{"compound": "amorphous GaZnO_x (Ga/Zn = 2/1)", "system": "O atom (bonded to 2 Ga and 1 Zn at 1.83 to 1.98 Å) (the higher in coupling of 2 such), defect-free, melt-quenched sample 8", "method": "HSE06 on r2SCAN geometries", "remark": "such values missed their lab check; a learned potential made the glass", "¹⁷O quadrupole coupling C_Q (eQV_zz/h) [MHz]": 5.65}
{"compound": "amorphous GaZnO_x (Ga/Zn = 5/1)", "system": "O atom (bonded to 3 Ga; 3.37 Å from the defect) at an O vacancy (charge +2; the missing O was bonded to 2 Ga and 1 Zn; nearest metals Ga at 2.0 Å, Ga at 2.1 Å, Zn at 2.5 Å, Ga at 3.6 Å and Zn at 3.7 Å)", "method": "HSE06 on r2SCAN geometries", "remark": "such values missed their lab check; a learned potential made the glass", "¹⁷O quadrupole coupling C_Q (eQV_zz/h) [MHz]": 5.61}
{"compound": "amorphous In-Ga-Zn oxide (In:Ga:Zn = 1:4:1)", "system": "O atom (bonded to 1 In and 2 Ga; 2.68 Å from the defect) at interstitial H (charge -1; as a hydroxyl; nearest metals Ga at 2.4 Å, Ga at 2.5 Å, In at 2.5 Å, Ga at 3.3 Å and Ga at 3.5 Å)", "method": "HSE06 on r2SCAN geometries", "remark": "such values missed their lab check; a learned potential made the glass; the structure isn't a minimum in HSE06; metals trap two of the electrons, and in HSE06 such forms are almost never as stable as charge +1; includes a lasting rearrangement of the glass", "¹⁷O quadrupole coupling C_Q (eQV_zz/h) [MHz]": 5.56}
{"compound": "amorphous phase of In-Ga-Zn-O with 1:1:2 cation stoichiometry", "system": "O atom (bonded to 2 In and 2 Ga at 1.91 to 2.42 Å), defect-free, melt-quenched sample 7", "method": "HSE06 on r2SCAN geometries", "remark": "such values missed their lab check; a learned potential made the glass; the sign means little, as η is near 1", "¹⁷O quadrupole coupling C_Q (eQV_zz/h) [MHz]": 3.05}